Computed values

## Mn2PmGe2 (space group I4/mmm, No. 139)
r2SCAN results
calculated density: 7.07 g/cm³
energy relative to the most stable decomposition products: -126 meV/atom
total density of states (TDOS) at E_F: 0.46 per eV per atom

## CaCoC (space group P42/mmc), double counting: fixed, bands: r2scan, kelvin: 600
r²SCAN+DMFT at 600 K with a fixed double counting, paramagnetic results
band gap of the paramagnetic state from DMFT: 0.0 eV
max. long-lived local moment m_z (DMFT, PM phase): 0.90 μB
largest equal-time local moment ⟨m_z²⟩^(1/2) from dynamical mean-field theory (DMFT): 1.52 μB

## SbF3 (space group R3m, No. 160)
r²SCAN+rVV10 results
calculated density: 4.69 g/cm³
cohesive energy: 3.87 eV/atom
experiment: SbF3 (Ama2): cohesive energy = 3.66 eV per atom (heats of formation); SbF3 (orthorhombic, Ama2): density = 4.379 g/cm³ (294 K)

## AgMg2P2O8 (space group P21/c, No. 14)
r2SCAN results
E_form: -2.3 eV/atom

## (101)-oriented BiPt2KFr3Sb3 surface (space group P21/m, No. 11)
r²SCAN+rVV10 results
surface energy per unit area: 0.3 J/m2

## FeY2S4 (space group Pnma, No. 62)
r²SCAN+rVV10 results
maximum local moment m_max: 3.45 μB
saturation magnetisation μ_0M_s: 0.00 T
energy gain of the FM state over the most stable alternative spin configuration: -8 meV per magnetic atom

## CaMg3Nb5 (space group P4/nmm)
r2SCAN results
calculated density: 4.96 g/cm³
energy relative to the most stable decomposition products: 50 meV/atom
cohesive energy: 4.37 eV/atom
total density of states (TDOS) at E_F: 0.98 per eV per atom

## Ni2VGe (space group P63/mmc)
anisotropic Eliashberg theory in PBEsol results
critical temperature within the anisotropic Migdal–Eliashberg formalism: 0.9 K